Computed values

At the HSE06 on r2SCAN geometries level, an O atom (bonded to 3 In and 1 Zn at 1.96 to 2.34 Å) in amorphous InGaZnO4 (cooled at 270 K/ps) (defect-free, quenched sample 1) (remark: such values missed their lab check; a learned potential made the glass) shows a quadrupole coupling C_Q of ¹⁷O of -3.63 MHz.
According to a collision-limit estimate on r2SCAN-D4//PBE0-D3(BJ), the gas-phase reaction In(nPr)Cl2 → InCl2 + nPr (remark: not checked against measurements) has a log10 of an upper bound on the high-pressure rate constant in s⁻¹ (200 °C) of -5.2, a log10 of an upper bound on the high-pressure rate constant in s⁻¹ (300 °C) of -0.9 and a log10 of an upper bound on the high-pressure rate constant in s⁻¹ (400 °C) of 2.2.
According to RPBE//rev-vdW-DF2, the reaction Ru(Me-amd)(CO)* → Ru(Me-amd)* + CO* on Ru(10-15) (Me-amd: N,N'-dimethylacetamidinate) (remark: this method puts whole depositions too far uphill) has a reaction energy (each species adsorbed separately) of 0.10 eV.
According to ωB97M-V//ωB97X-D3(BJ), H⁺ fragment ion production via e⁻ + SiHClBr₂ → SiClBr₂ + H⁺ + 2e⁻ in the gas phase (remark: not checked against measurements) has a thermochemical threshold energy at 0 K of 17.26 eV.
According to DLPNO-CCSD(T)/CBS//B3LYP-D4 plus ωB97M-V/SMD solvation with no outer waters, the aqueous equilibrium [AsCl3] + Cl⁻ ⇌ [AsCl4]⁻ (remark: the same calculation in ωB97M-V/SMD missed its lab check; the method's mean absolute error on like measurements is 9.5 log units) has a log10 of the binding constant at 25 °C of 2.0.
At the DFT (PBEsol) level, the band of the Sn-H stretch of SnH3 bonded to Si (the lower in wavenumber of 2 such; one mode per cell) at the reacting site after the step SnH4(g) → SnH3* + H* (at the two atoms of one dimer (bare Si and bare Si)) on silicon (001) (clean, 2x1 reconstruction) (cell area 2.4 nm²) (remark: not checked against measurements; the product may have lower forms) shows an infrared intensity (per cell, field normal to the surface) of 0.2 km/mol.
At the a collision-limit estimate on r2SCAN-D4//PBE0-D3(BJ) level, the gas-phase reaction Hf(NHtBu)4 → Hf(NHtBu)3 + NHtBu (remark: not checked against measurements) shows a log10 of an upper bound on the high-pressure rate constant in s⁻¹ (200 °C) of -22.2, a log10 of an upper bound on the high-pressure rate constant in s⁻¹ (300 °C) of -14.7 and a log10 of an upper bound on the high-pressure rate constant in s⁻¹ (400 °C) of -9.4.
According to rev-vdW-DF2, the reaction TiCpCl3* → Ti(cyclo[CCHCHCHCH])Cl3* + H* on Si-terminated C54-TiSi2(111) precovered with 8.8 Cl per nm² (surface cell area 1.36 nm²) (remark: this method missed its lab check on clean surfaces' barriers; the surface itself rearranges; the layer rearranges into a lower form than its reference; the barrier may be too high, as the path starts above the reactants' lowest state; counts from the reactant's rearranged layer; the top may be too high, as its layer is in a higher form than the reactant's; the search may have missed a lower arrangement of the layer; may include a further rebuilding of the surface) has an activation barrier from the adsorbed reactant of 2.50 eV.
At the r2SCAN+rVV10 level, GeCl₄ adsorbed on Ir(111)-(2×2)-O with 0.25 ML O in fcc hollows (molecular adsorption, coverage 0.98 nm⁻²) (remark: at best metastable, as a reacted form is lower in r2SCAN+rVV10) shows a net Bader charge on the adsorbate of 0.08 e and a work function change on adsorption of 0.34 eV.
At the B2GP-PLYP-D3(BJ)//ωB97X-D3(BJ) level, the gas-phase dissociative electron attachment e⁻ + WFCl2 → WFCl + Cl⁻ (remark: not checked against measurements; includes a large, rough spin-orbit shift; a ground state's spin is unsure) shows a thermochemical threshold energy at 0 K of 0.68 eV.
At the DFT (PBEsol) level, diffusion of the W_Rh-V_Rh complex in face-centered cubic metallic rhodium (path: the lowest for long-range travel) (remark: a rival form or path lies close; this method missed its lab check) shows a migration volume (positive if pressure raises the barrier) of 1.9 Å³, a slope of the migration barrier with tensile biaxial strain in the (111) plane (minimum over orientations) of -60 meV/%, a slope of the migration barrier with tensile biaxial strain in the (111) plane (maximum over orientations) of -45 meV/%, a slope of the migration barrier with tensile strain under uniaxial stress along [100] (minimum over orientations) of -123 meV/% and a slope of the migration barrier with tensile strain under uniaxial stress along [100] (maximum over orientations) of 41 meV/%.
According to optB88-vdW//rev-vdW-DF2, the reaction MoO2Br2(g) + 4 BH3(g) → Mo(s) + 2 BH2Br(g) + 2 BH2OH(g) + H2(g) (remark: this method missed its lab check, putting depositions too far uphill) has an electronic reaction energy of -3.63 eV, a reaction free energy with each gas at 1 bar (200 °C) of -3.38 eV, a reaction free energy with each gas at 1 bar (300 °C) of -3.38 eV and a reaction free energy with each gas at 1 bar (400 °C) of -3.37 eV.
At the r2SCAN-D4//ωB97X-D3(BJ) level, the gas-phase dissociative ionization e⁻ + InMe(NEt2) → InMe⁺ + NEt2 + 2 e⁻ (remark: not checked against measurements) shows a thermochemical threshold energy at 0 K of 8.30 eV.
At the HSE06+D3(BJ)//r2SCAN+rVV10 level, a single Co adatom on monolayer WSe2 (unreacted with the surface) (remark: the same calculation in r2SCAN+rVV10 missed its lab check) shows a binding energy against the free atom (positive if bound) of 0.87 eV.
At the transition-state theory on HSE06-D3(BJ)//r2SCAN+rVV10 level, the reaction O-H* + Hf(MeCp)2Me2 → O-Hf(MeCp)2Me* + CH4 (Hf(MeCp)2Me2 = dimethylbis(methylcyclopentadienyl)hafnium) at a full inhibitor layer of bis(dimethylamino)dimethylsilane (bound by SiMe2(NMe2)2 + H* → SiC4H12N* + C2H7N; 2.1 per nm²), less one molecule per cell, on OH-terminated amorphous SiO₂ (4.1 OH nm⁻²) (lateral cell area 1.45 nm², under 10 Pa of gas) (remark: not checked against measurements; one patch of a glass that a learned potential made; the reference layer relaxed to a lower form; the slab has a lower form; with estimated vibrations) shows a log10 of the net rate per site in s⁻¹, ignoring competing reactions (150 °C) of -2.1, a log10 of the net rate per site in s⁻¹, ignoring competing reactions (250 °C) of -2.2 and a log10 of the net rate per site in s⁻¹, ignoring competing reactions (350 °C) of -2.2.
According to r2SCAN meta-GGA, vacancy-mediated migration of W in RuTi (Pm3̄m) (Ru sublattice, paired with V_Ru, rich limits at the elemental references or the onset of spontaneous vacancy formation, other compounds not considered) (remark: this method missed its lab check; an upper bound; diffusion in real samples may be far faster) has an activation energy of diffusion with equilibrium vacancies (Ru-rich) of 7.20 eV and an activation energy of diffusion with equilibrium vacancies (Ti-rich) of 5.50 eV.
At the ωB97M-V/SMD//B3LYP-D4 with no outer waters and a literature proton hydration energy level, the reaction [MoO(O₂)₂(H₂O)₂](aq) ⇌ [MoO(O₂)₂(OH)]⁻(aq) + H₂O + H⁺(aq) (ligand, in any protonation state: peroxide) (remark: this method missed its lab check; the method's mean absolute error on like measurements is 4.1 log units) shows a pKa at 25 °C of -4.0 and a standard Gibbs energy of reaction at 25 °C of -23.1 kJ/mol.
According to r2SCAN+rVV10, SiH2(NEt2)2 adsorbed on 4H-SiC(0001), with one OH on each top Si atom (molecular adsorption, coverage 0.56 nm⁻²) (remark: an idealized termination) has a shortest nonbonded distance from adsorbate H to surface H of 2.08 Å.
At the r2SCAN+rVV10 level, a 4-atom Cu cluster on TiN(111), with a full layer of O in the places of the next N, and H on one O in three (lowest-energy structure found, unreacted with the surface) (remark: this method missed its lab check; an idealized termination) shows an energy per atom relative to the bulk metal of 1.76 eV, a binding energy per atom against free atoms (positive if bound) of 2.37 eV and an energy to split into adsorbed clusters of 2 and 2 atoms of 1.76 eV.
At the r2SCAN with HSE06 band edges level, Pt on Y's site in cubic Y2O3 (Ia-3) (on the 24d site with 6 O neighbours at a mean 2.28 Å) (remark: the carriers may be the host's own; a charge may not be stable) shows a highest stable charge of 3 e.
According to ωB97M-V//ωB97X-D3(BJ), the OH⁺ + TeO(OH) + 2e⁻ fragmentation channel of gas-phase TeO(OH)₂ under electron impact (remark: not checked against measurements) has a thermochemical threshold energy at 0 K of 16.13 eV.
At the ωB97X-D3(BJ) level, the gas-phase reaction MoCl₄ + HI → MoCl₃I + HCl shows a Mo-I distance (new bond in the first product) of 2.54 Å, a Mo-I Mayer bond order (new bond in the first product) of 1.26, a Hirshfeld charge on the Mo in the first product of 0.54 e, a H-Cl distance (new bond in the second product) of 1.28 Å and a H-Cl Mayer bond order (new bond in the second product) of 0.99.
According to r2SCAN + SOC, hcp Mg (P63/mmc) (remark: not checked against measurements) has a Fermi surface area summed over both spins of 29.2 Å⁻², a mean Fermi velocity of 11.7 ×10⁵ m/s and a density of states at the Fermi level of 0.377 states/(eV atom).
At the transition-state theory on CCSD(T)//PBE0-D3(BJ) level, the gas-phase reaction ZrCp(NMe2)3 + H2O → ZrCp(NMe2)2(OH) + HNMe2 (remark: not checked against measurements; the reactants first form a complex; the barrier from the reactants' complex may be much higher) shows a log10 of the rate per molecule in s⁻¹ under 100 Pa of the co-reactant (200 °C) of 2.0, a log10 of the rate per molecule in s⁻¹ under 100 Pa of the co-reactant (300 °C) of 1.9 and a log10 of the rate per molecule in s⁻¹ under 100 Pa of the co-reactant (400 °C) of 1.9.